Relaxed structures from a DFT study of one impact of a neutral 50 eV Ar atom on Mo(110), with half a layer of O in threefold hollows (2×1); incident along the normal, on a line that passes 0.97 Å from Mo 0.1 Å below the top and 1.70 Å from Mo at the top

They can include metastable forms, forms that only their symmetry keeps from distorting, and reference structures, such as a clean host or a free molecule. Many lattices were held, and may come from another functional. Learned potentials proposed many of the starting structures, and made any amorphous part.

A slab after an impact (130 Mo and 13 O atoms), relaxed in r2SCAN with the first 26 atoms held:
143
Lattice="-9.076 10.2683 0 -6.3532 -12.8354 0 0 0 24" pbc="T T F"
Mo -9.076 -8.985 2
Mo -6.353 -8.985 2
Mo -9.984 -6.418 2
Mo -7.261 -6.418 2
Mo -4.538 -6.418 2
Mo -13.614 -3.851 2
Mo -10.891 -3.851 2
Mo -8.168 -3.851 2
Mo -5.446 -3.851 2
Mo -2.723 -3.851 2
Mo -14.522 -1.284 2
Mo -11.799 -1.284 2
Mo -9.076 -1.284 2
Mo -6.353 -1.284 2
Mo -3.63 -1.284 2
Mo -0.908 -1.284 2
Mo -12.706 1.284 2
Mo -9.984 1.284 2
Mo -7.261 1.283 2
Mo -4.538 1.283 2
Mo -1.815 1.283 2
Mo -10.891 3.851 2
Mo -8.168 3.851 2
Mo -5.446 3.851 2
Mo -9.076 6.418 2
Mo -6.353 6.418 2
Mo -7.26 -10.267 4.117
Mo -8.168 -7.699 4.118
Mo -5.444 -7.706 4.124
Mo -11.799 -5.138 4.12
Mo -9.08 -5.136 4.117
Mo -6.353 -5.138 4.123
Mo -3.631 -5.135 4.114
Mo -12.705 -2.573 4.119
Mo -9.984 -2.57 4.119
Mo -7.259 -2.574 4.124
Mo -4.539 -2.568 4.114
Mo -1.812 -2.574 4.122
Mo -13.612 -0.004 4.12
Mo -10.894 -0.004 4.111
Mo -8.17 -0.006 4.117
Mo -5.447 0 4.118
Mo -2.72 -0.007 4.119
Mo 0 -0.001 4.116
Mo -11.798 2.566 4.118
Mo -9.073 2.562 4.124
Mo -6.351 2.567 4.112
Mo -3.627 2.566 4.121
Mo -9.982 5.132 4.121
Mo -7.261 5.137 4.12
Mo -4.536 5.133 4.126
Mo -8.167 7.7 4.12
Mo -4.538 1.29 6.348
Mo -9.083 -8.992 6.375
Mo -6.363 -8.981 6.361
Mo -9.976 -6.42 6.366
Mo -7.27 -6.411 6.364
Mo -4.534 -6.432 6.367
Mo -10.891 -3.862 6.363
Mo -5.442 -3.866 6.369
Mo -13.621 -3.847 6.369
Mo -8.176 -3.843 6.367
Mo -2.729 -3.842 6.369
Mo -14.526 -1.276 6.359
Mo -11.797 -1.299 6.367
Mo -9.085 -1.279 6.358
Mo -6.351 -1.295 6.367
Mo -3.642 -1.275 6.36
Mo -0.909 -1.292 6.367
Mo -12.699 1.272 6.361
Mo -9.985 1.29 6.369
Mo -7.249 1.275 6.38
Mo -1.812 1.273 6.364
Mo -8.175 3.842 6.355
Mo -10.902 3.863 6.36
Mo -5.456 3.862 6.362
Mo -9.078 6.405 6.378
Mo -6.358 6.424 6.375
Mo -7.255 -10.259 8.624
Mo -5.454 -7.693 8.581
Mo -11.819 -5.12 8.596
Mo -9.102 -5.132 8.64
Mo -6.377 -5.125 8.582
Mo -3.644 -5.127 8.642
Mo -12.719 -2.552 8.594
Mo -9.983 -2.567 8.64
Mo -7.273 -2.574 8.572
Mo -4.555 -2.56 8.631
Mo -1.859 -2.545 8.592
Mo -13.625 0.011 8.57
Mo -10.894 0.009 8.631
Mo -8.164 0 8.6
Mo -5.431 -0.01 8.619
Mo -2.737 0.03 8.59
Mo -0.011 0.006 8.631
Mo -11.807 2.572 8.635
Mo -9.099 2.584 8.566
Mo -6.386 2.56 8.589
Mo -3.638 2.571 8.57
Mo -10.01 5.149 8.608
Mo -7.292 5.137 8.643
Mo -4.571 5.133 8.644
Mo -8.195 7.717 8.635
Mo -8.172 -7.694 8.651
Mo -7.322 1.354 10.709
Mo -9.111 -8.995 10.807
Mo -6.311 -9.031 10.839
Mo -7.236 -6.466 10.845
Mo -4.629 -6.356 10.768
Mo -8.142 -3.925 10.846
Mo -10.989 -3.832 10.811
Mo -5.551 -3.795 10.777
Mo -9.038 -1.383 10.834
Mo -14.496 -1.308 10.838
Mo -6.49 -1.279 10.824
Mo -3.56 -1.287 10.84
Mo -11.904 -1.186 10.761
Mo -1.038 -1.23 10.789
Mo -9.925 1.24 10.832
Mo -12.778 1.343 10.777
Mo -4.563 1.292 10.779
Mo -1.936 1.391 10.801
Mo -10.855 3.815 10.841
Mo -8.182 3.875 10.804
Mo -5.395 3.882 10.81
Mo -6.423 6.449 10.817
Mo -9.232 6.504 10.784
Mo -10.139 -6.308 10.865
Mo -13.604 -3.861 10.856
Mo -2.73 -3.869 10.883
O -10.442 -0.411 11.949
O -5.954 0.311 11.926
O -6.812 -10.661 11.983
O -7.682 -8.088 11.983
O -10.407 -8.013 11.995
O -8.607 -5.505 12.004
O -3.216 -5.497 11.974
O -9.614 -2.985 11.983
O -15.075 -2.947 11.958
O -4.212 -2.783 11.978
O -11.352 2.181 11.96
O -6.81 4.805 11.967
O -7.814 7.348 11.976

A slab (130 Mo and 13 O atoms), relaxed in PBEsol with the first 26 atoms held:
143
Lattice="-9.076 10.2683 0 -6.3532 -12.8354 0 0 0 24" pbc="T T F"
Mo -9.076 -8.985 2
Mo -6.353 -8.985 2
Mo -9.984 -6.418 2
Mo -7.261 -6.418 2
Mo -4.538 -6.418 2
Mo -13.614 -3.851 2
Mo -10.891 -3.851 2
Mo -8.168 -3.851 2
Mo -5.446 -3.851 2
Mo -2.723 -3.851 2
Mo -14.522 -1.284 2
Mo -11.799 -1.284 2
Mo -9.076 -1.284 2
Mo -6.353 -1.284 2
Mo -3.63 -1.284 2
Mo -0.908 -1.284 2
Mo -12.706 1.284 2
Mo -9.984 1.284 2
Mo -7.261 1.283 2
Mo -4.538 1.283 2
Mo -1.815 1.283 2
Mo -10.891 3.851 2
Mo -8.168 3.851 2
Mo -5.446 3.851 2
Mo -9.076 6.418 2
Mo -6.353 6.418 2
Mo -7.26 -10.269 4.091
Mo -8.168 -7.702 4.091
Mo -5.444 -7.708 4.096
Mo -11.797 -5.141 4.096
Mo -9.076 -5.135 4.091
Mo -6.351 -5.141 4.097
Mo -3.63 -5.135 4.091
Mo -12.704 -2.574 4.096
Mo -9.983 -2.568 4.091
Mo -7.259 -2.574 4.096
Mo -4.538 -2.568 4.091
Mo -1.813 -2.574 4.097
Mo -13.612 -0.007 4.096
Mo -10.891 0 4.091
Mo -8.166 -0.007 4.096
Mo -5.445 0 4.091
Mo -2.721 -0.007 4.097
Mo 0 -0.001 4.091
Mo -11.798 2.567 4.091
Mo -9.074 2.56 4.097
Mo -6.353 2.567 4.091
Mo -3.628 2.56 4.096
Mo -9.982 5.127 4.096
Mo -7.26 5.134 4.091
Mo -4.536 5.127 4.096
Mo -8.168 7.701 4.091
Mo -9.075 -8.999 6.319
Mo -6.362 -8.978 6.314
Mo -9.982 -6.431 6.319
Mo -7.27 -6.411 6.314
Mo -4.537 -6.432 6.319
Mo -10.89 -3.864 6.319
Mo -5.444 -3.865 6.319
Mo -13.623 -3.844 6.314
Mo -8.177 -3.844 6.314
Mo -2.732 -3.844 6.314
Mo -14.531 -1.277 6.314
Mo -11.798 -1.297 6.319
Mo -9.085 -1.277 6.314
Mo -6.352 -1.297 6.319
Mo -3.639 -1.277 6.314
Mo -0.907 -1.297 6.319
Mo -12.705 1.27 6.319
Mo -9.993 1.29 6.314
Mo -7.26 1.27 6.319
Mo -4.547 1.29 6.314
Mo -1.814 1.27 6.319
Mo -8.167 3.837 6.319
Mo -10.9 3.857 6.314
Mo -5.455 3.857 6.314
Mo -9.075 6.404 6.319
Mo -6.362 6.425 6.314
Mo -5.473 -7.684 8.514
Mo -11.826 -5.117 8.513
Mo -6.381 -5.117 8.514
Mo -12.734 -2.55 8.514
Mo -7.288 -2.551 8.513
Mo -1.843 -2.55 8.514
Mo -13.641 0.017 8.513
Mo -8.196 0.017 8.514
Mo -2.75 0.017 8.513
Mo -9.104 2.584 8.513
Mo -3.658 2.584 8.513
Mo -10.011 5.151 8.514
Mo -4.566 5.151 8.513
Mo -7.279 -10.262 8.557
Mo -8.187 -7.695 8.558
Mo -9.094 -5.127 8.558
Mo -3.649 -5.127 8.558
Mo -10.002 -2.56 8.557
Mo -4.556 -2.56 8.558
Mo -10.91 0.007 8.558
Mo -5.464 0.007 8.557
Mo -0.018 0.007 8.558
Mo -11.817 2.574 8.558
Mo -6.372 2.574 8.558
Mo -7.279 5.141 8.558
Mo -8.187 7.708 8.558
Mo -6.343 -9.006 10.741
Mo -9.179 -8.903 10.679
Mo -7.251 -6.438 10.741
Mo -10.087 -6.337 10.679
Mo -4.641 -6.336 10.68
Mo -13.604 -3.871 10.741
Mo -8.159 -3.872 10.741
Mo -2.713 -3.871 10.741
Mo -10.995 -3.769 10.679
Mo -5.549 -3.769 10.68
Mo -14.511 -1.304 10.741
Mo -9.066 -1.304 10.741
Mo -3.62 -1.304 10.741
Mo -11.902 -1.201 10.68
Mo -6.456 -1.203 10.679
Mo -1.01 -1.201 10.68
Mo -9.973 1.263 10.741
Mo -4.528 1.263 10.741
Mo -12.81 1.365 10.68
Mo -7.364 1.366 10.68
Mo -1.919 1.364 10.679
Mo -10.881 3.83 10.741
Mo -5.435 3.83 10.741
Mo -8.272 3.932 10.68
Mo -6.344 6.397 10.741
Mo -9.18 6.499 10.679
O -6.849 -10.638 11.86
O -7.754 -8.069 11.86
O -8.664 -5.503 11.86
O -3.218 -5.502 11.86
O -15.015 -2.935 11.86
O -9.571 -2.936 11.86
O -4.125 -2.935 11.86
O -10.476 -0.368 11.86
O -5.033 -0.369 11.859
O -11.386 2.198 11.86
O -5.938 2.199 11.86
O -6.849 4.765 11.86
O -7.756 7.333 11.86

A slab after an impact (130 Mo and 13 O atoms), relaxed in PBEsol with the first 26 atoms held:
143
Lattice="-9.076 10.2683 0 -6.3532 -12.8354 0 0 0 24" pbc="T T F"
Mo -9.076 -8.985 2
Mo -6.353 -8.985 2
Mo -9.984 -6.418 2
Mo -7.261 -6.418 2
Mo -4.538 -6.418 2
Mo -13.614 -3.851 2
Mo -10.891 -3.851 2
Mo -8.168 -3.851 2
Mo -5.446 -3.851 2
Mo -2.723 -3.851 2
Mo -14.522 -1.284 2
Mo -11.799 -1.284 2
Mo -9.076 -1.284 2
Mo -6.353 -1.284 2
Mo -3.63 -1.284 2
Mo -0.908 -1.284 2
Mo -12.706 1.284 2
Mo -9.984 1.284 2
Mo -7.261 1.283 2
Mo -4.538 1.283 2
Mo -1.815 1.283 2
Mo -10.891 3.851 2
Mo -8.168 3.851 2
Mo -5.446 3.851 2
Mo -9.076 6.418 2
Mo -6.353 6.418 2
Mo -7.259 -10.269 4.091
Mo -8.166 -7.701 4.09
Mo -5.442 -7.706 4.096
Mo -11.8 -5.138 4.095
Mo -9.079 -5.137 4.089
Mo -6.352 -5.138 4.094
Mo -3.628 -5.135 4.095
Mo -12.708 -2.574 4.096
Mo -9.983 -2.565 4.095
Mo -7.259 -2.574 4.096
Mo -4.538 -2.566 4.091
Mo -1.813 -2.574 4.096
Mo -13.61 -0.007 4.099
Mo -10.893 -0.004 4.092
Mo -8.17 -0.003 4.095
Mo -5.447 0.001 4.092
Mo -2.719 -0.007 4.095
Mo -11.797 2.565 4.095
Mo -9.076 2.561 4.103
Mo -6.357 2.567 4.088
Mo -3.628 2.563 4.095
Mo -9.983 5.129 4.1
Mo -7.264 5.135 4.097
Mo -4.541 5.13 4.097
Mo -8.168 7.697 4.099
Mo -9.075 10.264 4.091
Mo -9.08 -8.99 6.312
Mo -6.36 -8.981 6.312
Mo -9.978 -6.42 6.309
Mo -7.267 -6.409 6.311
Mo -4.534 -6.434 6.318
Mo -10.893 -3.867 6.314
Mo -5.442 -3.864 6.316
Mo -13.62 -3.843 6.318
Mo -8.176 -3.837 6.309
Mo -2.729 -3.845 6.322
Mo -14.526 -1.277 6.311
Mo -11.793 -1.293 6.326
Mo -9.088 -1.282 6.303
Mo -6.351 -1.29 6.315
Mo -3.638 -1.276 6.312
Mo -0.905 -1.298 6.322
Mo -12.703 1.275 6.309
Mo -9.989 1.29 6.321
Mo -7.261 1.274 6.334
Mo -4.545 1.296 6.301
Mo -1.811 1.268 6.31
Mo -8.172 3.839 6.319
Mo -10.894 3.858 6.326
Mo -5.455 3.859 6.305
Mo -9.082 6.41 6.321
Mo -6.365 6.416 6.325
Mo -7.265 -10.254 8.547
Mo -5.456 -7.685 8.51
Mo -11.818 -5.11 8.511
Mo -6.378 -5.126 8.498
Mo -12.729 -2.554 8.515
Mo -7.278 -2.58 8.494
Mo -4.55 -2.56 8.55
Mo -1.852 -2.541 8.534
Mo -13.63 0.02 8.505
Mo -10.918 0.007 8.544
Mo -8.17 0.011 8.539
Mo -5.44 -0.013 8.537
Mo -2.745 0.03 8.508
Mo -9.1 2.586 8.542
Mo -3.632 2.576 8.479
Mo -4.565 5.148 8.531
Mo -10.009 5.15 8.541
Mo -7.298 5.164 8.546
Mo -8.179 -7.692 8.551
Mo -9.102 -5.133 8.558
Mo -3.647 -5.119 8.566
Mo -9.984 -2.561 8.555
Mo -0.017 0.014 8.557
Mo -11.815 2.571 8.569
Mo -6.375 2.575 8.555
Mo -8.195 7.713 8.565
Mo -11.901 -1.164 10.648
Mo -5.4 3.847 10.629
Mo -6.347 -9.017 10.722
Mo -9.155 -8.924 10.672
Mo -7.252 -6.445 10.735
Mo -10.059 -6.295 10.678
Mo -4.649 -6.332 10.684
Mo -13.6 -3.887 10.738
Mo -8.139 -3.881 10.734
Mo -10.998 -3.803 10.694
Mo -5.548 -3.787 10.666
Mo -9.063 -1.354 10.726
Mo -14.499 -1.3 10.737
Mo -6.446 -1.275 10.696
Mo -3.572 -1.258 10.738
Mo -1.04 -1.203 10.682
Mo -7.269 1.283 10.658
Mo -4.547 1.32 10.695
Mo -12.778 1.385 10.7
Mo -1.936 1.375 10.679
Mo -10.947 3.881 10.728
Mo -6.363 6.395 10.707
Mo -9.193 6.453 10.706
Mo -2.748 -3.826 10.777
Mo -9.966 1.276 10.782
Mo -8.26 3.877 10.762
O -15.037 -2.951 11.835
O -5.863 0.269 11.837
O -6.699 4.732 11.843
O -6.833 -10.645 11.852
O -7.749 -8.07 11.857
O -8.633 -5.497 11.878
O -3.236 -5.451 11.886
O -9.592 -2.977 11.857
O -4.207 -2.791 11.864
O -10.436 -0.418 11.853
O -11.376 2.242 11.881
O -8.506 2.197 11.916
O -7.776 7.308 11.85

A slab (130 Mo and 13 O atoms), relaxed in RPBE with the first 26 atoms held:
143
Lattice="-9.076 10.2683 0 -6.3532 -12.8354 0 0 0 24" pbc="T T F"
Mo -9.076 -8.985 2
Mo -6.353 -8.985 2
Mo -9.984 -6.418 2
Mo -7.261 -6.418 2
Mo -4.538 -6.418 2
Mo -13.614 -3.851 2
Mo -10.891 -3.851 2
Mo -8.168 -3.851 2
Mo -5.446 -3.851 2
Mo -2.723 -3.851 2
Mo -14.522 -1.284 2
Mo -11.799 -1.284 2
Mo -9.076 -1.284 2
Mo -6.353 -1.284 2
Mo -3.63 -1.284 2
Mo -0.908 -1.284 2
Mo -12.706 1.284 2
Mo -9.984 1.284 2
Mo -7.261 1.283 2
Mo -4.538 1.283 2
Mo -1.815 1.283 2
Mo -10.891 3.851 2
Mo -8.168 3.851 2
Mo -5.446 3.851 2
Mo -9.076 6.418 2
Mo -6.353 6.418 2
Mo -7.259 -10.268 4.143
Mo -8.167 -7.701 4.143
Mo -9.074 -5.134 4.143
Mo -6.349 -5.139 4.15
Mo -3.629 -5.134 4.143
Mo -15.428 -2.567 4.143
Mo -9.982 -2.567 4.144
Mo -4.536 -2.567 4.144
Mo -10.89 0 4.143
Mo -5.444 0 4.144
Mo -2.719 -0.005 4.15
Mo -11.797 2.567 4.143
Mo -6.352 2.567 4.143
Mo -7.259 5.134 4.143
Mo -8.167 7.702 4.143
Mo -5.442 -7.706 4.15
Mo -11.795 -5.139 4.15
Mo -12.702 -2.572 4.15
Mo -7.257 -2.572 4.15
Mo -1.811 -2.572 4.15
Mo -13.61 -0.005 4.15
Mo -8.164 -0.005 4.15
Mo -9.072 2.562 4.15
Mo -3.626 2.562 4.15
Mo -9.98 5.129 4.15
Mo -4.534 5.129 4.15
Mo -9.069 -8.997 6.418
Mo -6.359 -8.976 6.412
Mo -9.977 -6.43 6.418
Mo -7.267 -6.409 6.412
Mo -4.531 -6.43 6.418
Mo -10.884 -3.862 6.418
Mo -5.438 -3.863 6.418
Mo -13.62 -3.842 6.412
Mo -8.174 -3.842 6.412
Mo -2.729 -3.842 6.412
Mo -14.528 -1.275 6.412
Mo -11.792 -1.295 6.418
Mo -9.082 -1.275 6.412
Mo -6.346 -1.296 6.418
Mo -3.636 -1.275 6.412
Mo -0.9 -1.296 6.418
Mo -12.699 1.272 6.418
Mo -9.99 1.292 6.412
Mo -7.254 1.272 6.418
Mo -4.544 1.292 6.412
Mo -1.808 1.272 6.418
Mo -8.161 3.839 6.418
Mo -10.897 3.859 6.412
Mo -5.452 3.859 6.412
Mo -9.069 6.406 6.418
Mo -6.359 6.426 6.412
Mo -7.273 -10.262 8.714
Mo -8.181 -7.695 8.714
Mo -5.467 -7.684 8.662
Mo -11.82 -5.117 8.662
Mo -9.088 -5.128 8.714
Mo -6.374 -5.117 8.662
Mo -3.642 -5.128 8.714
Mo -12.727 -2.55 8.662
Mo -9.996 -2.56 8.714
Mo -7.282 -2.55 8.662
Mo -4.55 -2.56 8.714
Mo -1.836 -2.55 8.662
Mo -13.635 0.017 8.662
Mo -10.903 0.007 8.714
Mo -8.189 0.017 8.662
Mo -5.458 0.007 8.714
Mo -2.744 0.017 8.662
Mo -0.012 0.006 8.714
Mo -11.811 2.574 8.714
Mo -9.097 2.584 8.662
Mo -6.365 2.574 8.714
Mo -3.651 2.584 8.662
Mo -7.273 5.141 8.714
Mo -10.004 5.151 8.662
Mo -4.559 5.151 8.662
Mo -8.18 7.708 8.714
Mo -9.185 -8.912 10.885
Mo -10.093 -6.345 10.885
Mo -4.647 -6.344 10.885
Mo -11 -3.777 10.885
Mo -5.555 -3.777 10.885
Mo -11.908 -1.21 10.885
Mo -6.462 -1.21 10.885
Mo -1.016 -1.21 10.885
Mo -12.815 1.357 10.885
Mo -7.37 1.357 10.885
Mo -1.924 1.356 10.885
Mo -8.277 3.924 10.885
Mo -9.185 6.491 10.885
Mo -6.341 -9.008 10.953
Mo -7.248 -6.441 10.953
Mo -13.602 -3.873 10.953
Mo -8.156 -3.874 10.953
Mo -2.71 -3.873 10.953
Mo -14.509 -1.306 10.953
Mo -9.063 -1.307 10.953
Mo -3.618 -1.306 10.953
Mo -9.971 1.261 10.953
Mo -4.526 1.261 10.953
Mo -10.879 3.828 10.953
Mo -5.433 3.828 10.953
Mo -6.341 6.395 10.953
O -6.857 -10.634 12.108
O -7.763 -8.066 12.108
O -8.672 -5.498 12.108
O -3.226 -5.498 12.108
O -15.024 -2.931 12.108
O -9.58 -2.932 12.108
O -4.134 -2.931 12.108
O -10.486 -0.364 12.108
O -5.042 -0.365 12.108
O -11.395 2.202 12.108
O -5.948 2.203 12.108
O -6.857 4.769 12.108
O -7.765 7.337 12.108

A slab after an impact (130 Mo and 13 O atoms), relaxed in RPBE with the first 26 atoms held:
143
Lattice="-9.076 10.2683 0 -6.3532 -12.8354 0 0 0 24" pbc="T T F"
Mo -9.076 -8.985 2
Mo -6.353 -8.985 2
Mo -9.984 -6.418 2
Mo -7.261 -6.418 2
Mo -4.538 -6.418 2
Mo -13.614 -3.851 2
Mo -10.891 -3.851 2
Mo -8.168 -3.851 2
Mo -5.446 -3.851 2
Mo -2.723 -3.851 2
Mo -14.522 -1.284 2
Mo -11.799 -1.284 2
Mo -9.076 -1.284 2
Mo -6.353 -1.284 2
Mo -3.63 -1.284 2
Mo -0.908 -1.284 2
Mo -12.706 1.284 2
Mo -9.984 1.284 2
Mo -7.261 1.283 2
Mo -4.538 1.283 2
Mo -1.815 1.283 2
Mo -10.891 3.851 2
Mo -8.168 3.851 2
Mo -5.446 3.851 2
Mo -9.076 6.418 2
Mo -6.353 6.418 2
Mo -10.895 -0.003 4.149
Mo -7.256 -10.267 4.153
Mo -8.168 -7.699 4.163
Mo -5.446 -7.704 4.161
Mo -11.796 -5.134 4.159
Mo -9.081 -5.139 4.159
Mo -6.352 -5.132 4.162
Mo -3.635 -5.14 4.156
Mo -12.708 -2.573 4.158
Mo -9.983 -2.565 4.158
Mo -7.263 -2.575 4.155
Mo -4.537 -2.563 4.154
Mo -1.815 -2.574 4.154
Mo -13.612 -0.002 4.165
Mo -8.165 0 4.161
Mo -5.45 -0.003 4.152
Mo -2.719 0.002 4.165
Mo -0.001 -0.002 4.159
Mo -11.794 2.567 4.155
Mo -9.075 2.564 4.16
Mo -6.347 2.57 4.15
Mo -3.629 2.565 4.164
Mo -9.979 5.134 4.155
Mo -7.257 5.138 4.158
Mo -4.536 5.133 4.158
Mo -8.166 7.703 4.155
Mo -9.075 -8.986 6.433
Mo -6.353 -8.98 6.438
Mo -9.981 -6.415 6.43
Mo -7.265 -6.418 6.444
Mo -4.527 -6.419 6.422
Mo -10.896 -3.863 6.44
Mo -5.447 -3.869 6.432
Mo -13.613 -3.848 6.436
Mo -8.172 -3.838 6.433
Mo -2.727 -3.843 6.428
Mo -14.528 -1.267 6.429
Mo -11.794 -1.292 6.439
Mo -9.088 -1.283 6.426
Mo -6.345 -1.287 6.44
Mo -3.642 -1.282 6.419
Mo -0.905 -1.287 6.44
Mo -12.7 1.276 6.434
Mo -9.981 1.291 6.437
Mo -7.256 1.274 6.431
Mo -4.541 1.297 6.433
Mo -1.818 1.278 6.438
Mo -8.162 3.838 6.424
Mo -10.901 3.856 6.431
Mo -5.443 3.86 6.443
Mo -9.074 6.404 6.437
Mo -6.358 6.418 6.438
Mo -7.26 -10.263 8.737
Mo -8.178 -7.697 8.718
Mo -5.439 -7.7 8.711
Mo -11.839 -5.1 8.711
Mo -9.109 -5.136 8.745
Mo -6.371 -5.126 8.692
Mo -3.641 -5.13 8.748
Mo -12.743 -2.551 8.7
Mo -9.98 -2.564 8.735
Mo -7.283 -2.586 8.671
Mo -4.55 -2.568 8.73
Mo -1.866 -2.569 8.672
Mo -13.595 0.028 8.707
Mo -10.888 0.018 8.722
Mo -8.15 0.013 8.694
Mo -5.427 -0.03 8.708
Mo -2.72 0.017 8.703
Mo -11.783 2.582 8.737
Mo -9.091 2.585 8.66
Mo -6.351 2.573 8.726
Mo -3.625 2.559 8.695
Mo -9.988 5.144 8.696
Mo -7.287 5.145 8.731
Mo -4.55 5.136 8.738
Mo -8.196 7.708 8.733
Mo -9.067 10.252 8.693
Mo -6.399 -8.987 10.832
Mo -11.833 -1.253 10.843
Mo -1.785 1.232 10.821
Mo -7.332 1.365 10.835
Mo -4.591 -6.36 10.907
Mo -10.086 -6.3 10.878
Mo -5.565 -3.758 10.924
Mo -6.471 -1.253 10.938
Mo -1.077 -1.339 10.924
Mo -5.438 3.877 10.874
Mo -9.198 6.513 10.895
Mo -7.246 -6.435 10.971
Mo -8.143 -3.894 10.979
Mo -2.734 -3.895 11.004
Mo -13.643 -3.809 10.988
Mo -11.02 -3.78 10.979
Mo -9.026 -1.371 10.963
Mo -3.589 -1.335 10.973
Mo -14.402 -1.157 11.034
Mo -9.944 1.24 10.951
Mo -4.483 1.283 10.977
Mo -10.845 3.829 10.961
Mo -8.157 3.853 10.952
Mo -6.359 6.455 10.992
Mo -9.058 -9.001 11.063
Mo -12.769 1.44 11.114
O -9.058 10.219 12.034
O -8.648 -5.524 12.143
O -10.461 -0.421 12.098
O -6 0.332 12.09
O -6.78 4.785 12.141
O -7.789 7.404 12.144
O -5.057 -9.797 12.236
O -7.677 -8.052 12.19
O -3.187 -5.505 12.158
O -9.589 -2.977 12.163
O -4.186 -2.824 12.174
O -11.261 2.222 12.194
O -4.132 2.908 12.179
